Computed values

According to SevenNet-l3i5 (machine-learned potential), VIr₇ (P6̄m2) (remark: without LO-TO splitting) has an ω_max(Γ) of 212 cm⁻¹.

According to MACE-MPA-0 (machine-learned potential), CoPt₂Ni₉ (P4/mmm) (remark: without LO-TO splitting) has an ω_max(Γ) of 255 cm⁻¹.

According to DFT-PBEsol, Al₆N₂P₃As (P3m1) (at 4 GPa) has a volume of 16.6 Å3/atom.

According to DFT (LDA), Mg₃SnSi₂O₈ (C2/m) has a calculated direct band gap of 2.556 eV.

At the optB86b-vdW+U level, LuSnO (P4/nmm) (at the lattice parameters of GdSnO) shows a D(E) averaged from about 0.2 eV below to about 0.2 eV above EF of 0.195 states/eV per atom.

According to BEEF-vdW, Mn₂FeIn₃ (P4/mmm) has a magnetization M of 0.37 μ_B/atom.

At the MACE-MPA-0 (machine-learned potential) level, Ag3AsO3 (R3c) shows a formation energy from the elements of -0.63 eV atom⁻¹.

According to MN12-SX, Ba₂Ca₂Sb₂Se (I4/mmm) has a calculated band gap of 1.06 eV.

According to PET-OMat-S (machine-learned potential), Ca₂CuGa₃Al₄ (P4̄m2) has a B0 of 60 GPa.

At the AK13 level, InWN3 (Pmc21) (+1% biaxial strain in the (001) plane) shows a median energy of optical transitions of 4.191 eV.

At the DFT-r2SCAN level, CaMgGe (P6̄2m) (under uniaxial strain of +2.4% in the [0001] direction, other dimensions fixed) shows a median energy of optical transitions of 2.257 eV, an E_strain of 3.954 meV per atom and a longitudinal stress in uniaxial tension (+) or compression (−) of 2.383 GPa.

According to DFT-HSE06, K5AgO2Se (P4/mmm) (+2% uniaxial strain along [001], other dimensions held) has a calculated direct band gap of 2.766 eV, a hole conductivity effective mass (directional harmonic mean) of 2.083 m_e, an E_strain of 1.882 meV per atom and a longitudinal stress in uniaxial tension (+) or compression (−) of 1.009 GPa.